Calculated properties

| Formula | System | Method | Remark | Result |
|---|---|---|---|---|
| thermal ALD of MoSi2 on Si-terminated hexagonal MoSi2(10-11) from Mo(CO)6, then SiCl4, then H2 | doses: 10 Pa for 2 s then 100 Pa for 10 s then 100 Pa for 10 s, with 5 s purges | a mean-field microkinetic model on rev-vdW-DF2 (worse than guessing on published processes) | this model missed its lab check; the model has no sink for the precursor's carbon, so any that stays limits growth; no growth of MoSi2; that may be false, as this functional puts deposition too far uphill | net Mo atom uptake per ALD cycle at 400 °C 0.00 atoms/nm²; net Si atom uptake per ALD cycle at 400 °C 0.00 atoms/nm² |
| Mo deposition on an Mo(111) substrate by thermal ALD with sequential exposures to MoO₂Cl₂ and then CH₃OH | doses: 10 Pa for 2 s then 100 Pa for 10 s, with 5 s purges | a mean-field microkinetic model on r2SCAN+rVV10//rev-vdW-DF2 (worse than guessing on published processes) | this model missed its lab check; self-limited growth | net Mo atom uptake per ALD cycle at 300 °C 0.23 atoms/nm²; net Mo atom uptake per ALD cycle at 400 °C 0.33 atoms/nm² |
| thermal ALD of Mo5Si3 on Si-terminated Mo5Si3(110) from MoO2Br2, then SiH3N(CH3)2 | doses: 10 Pa for 2 s then 100 Pa for 10 s, with 5 s purges | a mean-field microkinetic model on r2SCAN+rVV10//rev-vdW-DF2 (worse than guessing on published processes) | this model missed its lab check; some by-products' volatility is assumed; saturation is unsure, as dense layers rebuild the surface; no growth of Mo5Si3, with solid SiO2 favoured; that may be false, as this functional puts deposition too far uphill | net Mo atom uptake per ALD cycle at 100 °C 0.00 atoms/nm²; net Si atom uptake per ALD cycle at 100 °C 0.00 atoms/nm²; net Mo atom uptake per ALD cycle at 300 °C 0.00 atoms/nm²; net Si atom uptake per ALD cycle at 300 °C 0.00 atoms/nm²; net Mo atom uptake per ALD cycle at 400 °C 0.00 atoms/nm²; net Si atom uptake per ALD cycle at 400 °C 0.00 atoms/nm² |